Simulation summary

PBEsol run on tetragonal Fe2Ir9Ni in P4/mmm, no. 123, substitutional Pd on the Ni site, 1 out of 4 (remark: doubtful) finished: substitution energy E_sub = 0.03 eV
r2SCAN run on T′-La2CuO4, substitutional Mo on the La site, 1 out of 10 finished: substitution energy E_sub = 4.58 eV
r2SCAN run on monoclinic In2Al5As6Sb in Cm, no. 8, substitutional Zn on the Al site (site 1 of 5), 1 out of 10 finished: substitution energy E_sub = 1.19 eV
r2SCAN run on triclinic Ge7S3Se2Te2 in P1, no. 1, substitutional As on the Te site (site 2 of 2), 1 out of 4 (remark: doubtful: it includes the strain energy of another functional's geometry) finished: substitution energy E_sub = 0.37 eV
PBEsol run on delafossite ScCuO2 in R-3m, no. 166, substitutional B on the Cu site, 1 out of 13 (remark: doubtful) finished: substitution energy E_sub = 2.51 eV
SevenNet-l3i5 (machine-learned potential) run on orthorhombic Ge2Si in Pmm2, no. 25, substitutional P on the Si site (site 1 of 4), 1 out of 16 finished: substitution energy E_sub = 0.21 eV
rev-vdW-DF2 run on orthorhombic Ta3B4 in Immm, no. 71, substitutional Re on the Ta site (7-fold site), 1 out of 15 (remark: doubtful: it includes the strain energy of another functional's geometry) finished: substitution energy E_sub = 1.56 eV
LDA run on orthorhombic Ti3AlB4 in Pmmm, no. 47, substitutional Cd on the Al site, 1 out of 4 (remark: doubtful: it includes the strain energy of another functional's geometry) finished: substitution energy E_sub = 0.88 eV
r2SCAN+rVV10 run on 2H-NbS2, substitutional F on the S site, 1 out of 16 finished: substitution energy E_sub = -2.30 eV
PBEsol run on tetragonal ZrTi2Pt9 in P4/mmm, no. 123, substitutional Cr on the Ti site, 1 out of 4 finished: substitution energy E_sub = 2.51 eV
GAM run on tetragonal Co3Si in I4/mcm, no. 140, substitutional Ge on the Si site, 1 out of 8 (remark: doubtful: it includes the strain energy of another functional's geometry) finished: substitution energy E_sub = 1.41 eV
SevenNet-l3i5 (machine-learned potential) run on monoclinic EuLaI4 in C2/c, no. 15, substitutional Cl on the I site (site 2 of 2), 1 out of 16 finished: substitution energy E_sub = -0.95 eV
PBEsol run on hexagonal La3HfBi5 in P6_3/mcm, no. 193, substitutional Y on the La site, 1 out of 12 finished: substitution energy E_sub = 0.53 eV
PBEsol run on Cs2NpBr6 in Fm-3m, K substituting for Cs, 1 in 8 (remark: doubtful) finished: substitution energy E_sub = 0.49 eV
r2SCAN run on MgScPt4Si2 in Amm2, Cu substituting for Pt (site 2 of 2), 1 in 12 finished: substitution energy E_sub = 1.20 eV
rMS-RPBEl run on trigonal CrWCN in P3m1, no. 156, substitutional S on the N site, 1 out of 9 (remark: doubtful: it includes the strain energy of another functional's geometry) finished: substitution energy E_sub = 1.71 eV